First-principles data

* gaseous V(SH)2, name: bis(sulfanyl)vanadium: ωB97M-V//ωB97X-D3(BJ) V 3d component of the MO hosting the attached electron after geometry relaxation of the anion 76 %, V 4s component of the MO hosting the attached electron after geometry relaxation of the anion 23 %, RMS radius of the excess-electron orbital in the relaxed anion 1.5 Å
* gas-phase dissociative ionization e⁻ + SbMe3 → SbMe2⁺ + CH3 + 2 e⁻: r²SCAN-D4//ωB97X-D3(BJ) (remark: not checked against measurements) thermodynamic energy threshold E_thr at 0 K 9.89 eV
* non-crystalline In–Ga–Zn oxide with [In]:[Ga]:[Zn] = 1:3:6, Ga atom (with a share of the trapped electrons; neighbours O at 1.97, 1.97 and 1.98 Å; H at 1.88 Å; nearest metal Zn at 2.37 Å; 1.82 Å from the defect) at an O vacancy holding one H (charge -1; as H on metal; the missing O was bonded to 2 Ga and 1 Zn; nearest metals Ga at 1.8 Å, Zn at 2.0 Å, Ga at 2.4 Å, Zn at 2.5 Å and Zn at 3.1 Å): r2SCAN meta-GGA (remark: such values missed their lab check; a learned potential made the glass; it may ionize in a larger cell; metals trap two of the electrons, and in HSE06 such forms are almost never as stable as charge +1) ⁷¹Ga quadrupolar coupling constant C_Q -19.0 MHz, electric field gradient asymmetry parameter 0.19
* surface reaction Al(CH₃)₃Cl* + NiCl* ⟶ Al(CH₃)₂Cl* + Ni(CH₃)Cl* on the Al/Ni-terminated NiAl(110) slab: r²SCAN+rVV10//rev-vdW-DF2 (remark: the same calculation in rev-vdW-DF2 missed its lab check; the path may rise further; only an estimate, as no saddle converged) activation barrier with respect to the separately adsorbed reactants 0.36 eV
* OSG (SiCOH) with one methyl group per three Si atoms (modeled as Si₃₀C₁₀O₅₅H₃₀), one CO molecule, diffusion bottleneck in a single cell, Si11O11 ring, centred 1.73 Å from the closest atom of the pristine glass, closest contact O···H at 2.29 Å: rev-vdW-DF2 on r²SCAN+rVV10 geometries (remark: not checked against measurements; the glass is a bond-switching model) activation energy for permeation, from the gas phase to the top of the easiest path through the glass 0.59 eV, migration barrier from the lowest-energy site to the highest saddle point on the most favorable path through the glass 0.87 eV
* an isolated pair of neutral Li and Ti atoms, lowest electronic state found, spin-unrestricted: scalar-relativistic r²SCAN spin-squared expectation value ⟨S²⟩ at 1.3 Å 3.79, spin-squared expectation value ⟨S²⟩ at 1.4 Å 3.80, spin-squared expectation value ⟨S²⟩ at 1.5 Å 3.80, spin-squared expectation value ⟨S²⟩ at 1.6 Å 3.81, spin-squared expectation value ⟨S²⟩ at 1.8 Å 3.85, spin-squared expectation value ⟨S²⟩ at 2 Å 3.86
* zinc-blende boron arsenide, substitutional P on the B site (P(B)), charge state +1, 1 unpaired electron: r²SCAN + T-matrix (remark: not checked against measurements; leaves out scattering by the defect's spin or reorientation; rough, as its electronic state depends on the k-points) phonon-scattering resonance frequency f_res 2.5 THz
* (101)-oriented α-cristobalite SiO₂ with 4.9 single surface silanol groups per square nanometer, etch step (*O)3SiF + SF4(g) → (*O)2SiF2 + *OSF3 (SF4 breaking the Si-O back bond), simulation cell of 1.63 nm²: transition-state theory on HSE06-D3(BJ)//r²SCAN+rVV10 (remark: r2SCAN+rVV10 missed its lab check on barriers) log10 of the forward rate per vacant site (s⁻¹) from the gas at a reactant partial pressure of 1 Torr and 25 °C -16.0, log10 of the forward rate per vacant site (s⁻¹) from the gas at a reactant partial pressure of 1 Torr and 250 °C -8.9, log10 of the forward rate per vacant site (s⁻¹) from the gas at a reactant partial pressure of 1 Torr and 600 °C -5.0, log₁₀[k(25 °C)/s⁻¹] for reaction from the adsorbed complex -12.7, log₁₀[k(250 °C)/s⁻¹] for reaction from the adsorbed complex -2.3, log₁₀[k(600 °C)/s⁻¹] for reaction from the adsorbed complex 3.3
* HBr adsorbed on bare Co(0001), coverage 1.19 per nm², intact: r²SCAN+rVV10 (remark: at best metastable, as a reacted form is lower in r2SCAN+rVV10) energy cost of deforming the surface to its adsorbed geometry 0.04 eV, deformation energy of the adsorbate 0.00 eV, interaction energy (E_int) of the distorted fragments, adsorbate and surface -0.41 eV, adsorption energy contribution from nonlocal vdW correlation -0.20 eV, change in vibrational zero-point energy (ZPE) due to adsorption 0.02 eV, highest normal-mode wavenumber of the adsorbate in the harmonic approximation 2484 cm^-1
* clean Si(001)-2x1, reaction NH3(g) → NH2* + H* (dissociative adsorption) at neighbouring atoms of two dimers in one row (bare Si and bare Si), A = 2.36 nm² per surface cell: HSE06-D3(BJ)//r²SCAN+rVV10 (remark: not checked against measurements; the path was followed in a higher electronic state) reaction energy from separated reactants to product -2.03 eV
* low-density a-InGaZnO₄ model with ρ = 5.24 g·cm⁻³, H atom (neighbours Zn at 1.66 Å (which has 3 O), In at 1.97 Å (4 O); nearest O at 2.55 and 2.59 Å) at an O vacancy holding one H (charge 0; as H on metal; the missing O was bonded to 1 Ga and 2 Zn; nearest metals Ga at 1.7 Å, Zn at 1.8 Å, Zn at 1.8 Å, In at 3.1 Å and Zn at 3.5 Å): r2SCAN meta-GGA (remark: not checked against measurements; a learned potential made the glass; it may ionize in a larger cell; this form is never the stable one in HSE06) isotropic hyperfine coupling a_iso(¹H) 105 MHz, A_min(¹H) (hyperfine principal value of smallest magnitude) 98.0 MHz, principal hyperfine parameter Aii of ¹H (second largest in magnitude) 99.0 MHz, ¹H hyperfine interaction along the principal axis of strongest coupling 117 MHz
* gas-phase ligand-exchange reaction RhCl(PF₃)₂ + SiH₂Cl₂ → RhH(PF₃)₂ + SiHCl₃: PBE0-D3(BJ)//ωB97X-D3(BJ) (remark: not checked against measurements) H(TS) − ΣH(isolated starting reactants) at 298 K for step 1 of 2 on the singlet path -65.3 kJ/mol
* palladium (Fm3̄m), glide on (111) with slip vector 1/6[112̄], ε⊥ = +3% (tension positive), energies as enthalpies at the resulting constant normal stress: r2SCAN meta-GGA modulus of the Burgers vector for this slip 1.596 Å
* amorphous Ga2O3, Ga atom (neighbours O at 1.82, 1.83, 1.86 and 1.89 Å; nearest metal Ga at 2.96 Å; 2.49 Å from the defect) at interstitial H (charge 0; as H on metal; nearest metals Ga at 1.8 Å, Ga at 2.5 Å, Ga at 2.5 Å, Ga at 2.8 Å and Ga at 3.0 Å): r2SCAN meta-GGA (remark: a learned potential made the glass; this form is never the stable one in HSE06) s-orbital spin population in the atom's PAW sphere -0.004 electrons, atomic p spin population (PAW sphere) -0.006 electrons, d spin density integrated over the atom's PAW sphere 0.000 electrons
* gas-phase reaction GeH2 → GeH + H: ωB97M-V//PBE0-D3(BJ) bond dissociation enthalpy at 298 K 286.2 kJ/mol, free energy change ΔG for the reaction at 298 K, 1 bar 256 kJ/mol, free energy change ΔG for the reaction at 500 K, 1 bar 235 kJ/mol, free energy change ΔG for the reaction at 700 K, 1 bar 213 kJ/mol
* electron-induced heterolytic cleavage CuClBr → CuCl⁺ + Br⁻ in the gas phase: ωB97M-V//ωB97X-D3(BJ) (remark: not checked against measurements) thermodynamic energy threshold E_thr at 0 K 8.80 eV
* tetragonal (P42/nmc) HfO2 with Al on 6.25% of the cation sites and Nb on 6.25% of the cation sites, clamped to the polar phase's (001) plane at 0% biaxial strain, in its own lowest orientation, one quasi-random Hf28Al2Nb2O64 cell: DFT-LDA (remark: not checked against measurements; the tetragonal cell is distorted, and is tetragonal only on average) mean electronic dielectric constant 5.15
* clean TiN(100) surface, reaction MoO2Cl2 → MoO2Cl* + Cl* at a full inhibitor layer of bis(dimethylamino)dimethylsilane (bound by SiMe2(NMe2)2 → SiC4H12N* + C2H6N*; 1.1 per nm²), less one molecule per cell,, in-plane cell area 1.78 nm², pressure of the gas 10 Pa: transition-state theory on rev-vdW-DF2//r²SCAN+rVV10 (remark: not checked against measurements; its electronic state is in doubt; the product can fall back, so it assumes a further step that takes 1 s; with estimated vibrations) log10(r_net / s⁻¹) per site at 250 °C, competing reactions neglected -5.3, log10(r_net / s⁻¹) per site at 400 °C, competing reactions neglected -3.9, log10(r_net / s⁻¹) per site at 550 °C, competing reactions neglected -3.0
* Ru(0001) with adsorbed Ru(CH₂CHCHCH₂)(CO)₃: rev-vdW-DF2 longest intra-adsorbate C-O bond length 1.25 Å, Ru-O bond length of the adsorbed species 2.21 Å
* electron-impact cracking of BCl₂(NH₃) gas to BCl₂⁺ + NH₃ + 2e⁻: B2GP-PLYP-D3(BJ)//ωB97X-D3(BJ) (remark: not checked against measurements) thermodynamic energy threshold E_thr at 0 K 8.35 eV
* the gas-phase dissociative electron attachment e⁻ + C3F8 → C2F5⁻ + CF3, parent molecule: octafluoropropane: PBE0-D3(BJ)//ωB97X-D3(BJ) (remark: not checked against measurements) thermodynamic energy threshold E_thr at 0 K 2.06 eV
* [WO(OH)₂(H₂O)₃]⁺ in aqueous solution, distorted octahedron, spin multiplicity 2: B3LYP-D4/C-PCM with no outer waters W–O(oxido) bond length 1.718 Å, W–OH distance 1.936 Å, length of the shortest W–OH₂ bond 2.166 Å, longest W–O(aqua) distance 2.281 Å
* aqueous oxidation of the Si-Si bond of SiH-Si under the dimer of a nine-atom cage cut from Si(100) and capped with H (a cluster model of silicon) by peracetic acid, 3 additional explicit water molecules, 1 M etchant, single-step oxidation: PBE0-D3(BJ)/SMD//B3LYP-D4 (remark: this method missed its lab check; the change with temperature is unreliable) log10(k_Eyring/s⁻¹) per bond at 80 °C with 1 mol/L etchant -3.6
* hydroxylated m-ZrO₂(1̄11), bridging OH coverage 4.5 nm⁻², reaction MoCl5 → MoCl4* + Cl* at a full inhibitor layer of aniline (bound by aniline + OH* → C6H6N* + H2O; 2.3 per nm²), less one molecule per cell,, in-plane cell area 1.33 nm², pressure of the gas 10 Pa: transition-state theory on r²SCAN+rVV10 (remark: not checked against measurements; with estimated vibrations) log10 of the first-order pre-exponential factor for reaction of the adsorbed species in s⁻¹ at 400 °C 13.9, log10 of the first-order rate constant for reaction of the adsorbed species, in s⁻¹, at 400 °C 9.4
* ZrO₂ (polar orthorhombic Pca2₁) doped with Sc on 6.25% of the cation sublattice and charge-balanced by vacancies on 1.56% of O sites, (111) layer under equibiaxial strain of -1%, one Zr₃₀Sc₂O₆₃ special quasi-random cell, domain-wall-free polarization reversal through the tetragonal phase: HSE06 on r²SCAN+rVV10 geometries (remark: not checked against measurements; probably an upper bound) energy barrier for polarization reversal 27.6 meV per formula unit
* gas-phase reaction Hf(CH3O)3Cp + cyclo[OSiH2OSiH2] → Hf(OSiH2OSiH2(cyclo[CHCHCHCHCH]))(CH3O)3, second reactant: a molecular model of a siloxane ring of two Si; surface modeled: silica: ωB97X-D3(BJ) Hf–C bond distance (reacting bond, first reactant) 2.51 Å, Hf-C Mayer BO (reacting bond, reactant 1) 1.56, net charge on the Hf atom in reactant 1 by Hirshfeld partitioning 0.73 e, internuclear distance of the reacting Si–O bond in the second reactant 1.68 Å, Mayer bond order of the second reactant's reacting silicon–oxygen bond 1.06, partial atomic charge (Hirshfeld) on the reacting silicon of the second reactant 0.5 e
* CH3N(CH)CH2CH(CH3)O adsorbed on Ni(111): rev-vdW-DF2 (remark: this method missed its lab check) energy of formation from CH₄(g), NH₃(g), H₂O(g) and H₂(g) 4.13 eV
* bilayer of a-Al₂O₃ on top of a-In₃GaZn₂O₈, Ga atom (bonded to 3 O at 1.83 to 1.86 Å and 1 In at 2.71 Å; 1.8 Å from the defect's centre; 1.1 Å into the amorphous In3GaZn2O8 from the interface) at an O vacancy (charge 0; 0.1 Å into the amorphous In3GaZn2O8 from the interface) in a stack: PBEsol ΔSCF on HSE06 geometries (remark: atoms' shifts narrowly missed their lab check; one small model of the interface; not converged with the cell's size) change in the same atom's Ga 2p binding energy on introducing the defect -0.05 eV, contribution of initial-state effects to the gallium 2p XPS shift compared with the same atom without the defect 0.57 eV, final-state (screening) contribution to the Ga 2p binding energy shift relative to the same atom in the defect-free structure -0.62 eV
* Ni₂Al₃ (P3̄m1), Al–vacancy pair on the Ni sublattice: PBEsol + transition-state theory with r²SCAN vibrations (remark: the same calculation in r2SCAN missed its lab check on diffusion in compounds; a lower path may exist) log10 of the defect diffusivity in the basal plane in cm²/s at 300 °C -21.2
* SiH₃CH₃/ScSi(010) (Sc/Si-terminated, axis convention c < a < b): rev-vdW-DF2 (remark: this method missed its lab check on binding energies) harmonic Gibbs free energy of adsorption at 10 Pa and 200 °C 0.03 eV, harmonic Gibbs free energy of adsorption at 10 Pa and 300 °C 0.27 eV, harmonic Gibbs free energy of adsorption at 10 Pa and 400 °C 0.50 eV
* a shorted capacitor of tetragonal (P4mm) BaTiO3 (001) between SrO-ended SrRuO3(001) electrodes, 17 cation planes thick, ending in TiO2, cubic perovskite SrRuO3 strained to fit the film, abrupt single-domain model, with Al in place of all the outermost cations at its top interface, polarized toward the top interface: RPBE on r²SCAN+rVV10 geometries (remark: the same calculation in HSE06 missed its lab check; sensitive to spin) Φn (P pointing away from the interface) 1.07 eV, electron Schottky barrier height with polarization pointing toward the interface 1.04 eV, depth of the valence-band maximum below the electrode Fermi level (P away from the interface) 0.84 eV, hole barrier Φh at the interface with positive bound polarization charge 0.87 eV
* tungsten (Im3̄m), substitutional Pt (W site) at the 1/2⟨111⟩ dislocation of edge character, b = 1/2⟨111⟩, line direction ⟨112⟩, slip plane (110), defect spacing of 7.7 Å along the line: RPBE on PBEsol geometries (remark: the same calculation in r2SCAN missed its lab check) defect–dislocation interaction energy, with attraction counted as positive 1.42 eV